We ran DFT-PBEsol on Zn3Be3S4Se2 (space group #8) and found that its harmonic average of the effective mass of holes over crystal directions is 0.402 m_e.
We ran RPBE on Ga2AlPSb2 (space group P3m1) and found that its near-Fermi-level density of states (DOS, window half-width ≈ 0.2 eV) is 0.037 states/eV per atom.